Task: estimate the RPBE result for orthorhombic Rh2Si [Pnma, No. 62] (Co2Si structure with b < a < c, sheared on the (101) plane in the [010] direction, remaining stresses relaxed to zero) (remark: not checked against measurements).
Answer: engineering shear strain γm corresponding to the stress maximum 14 %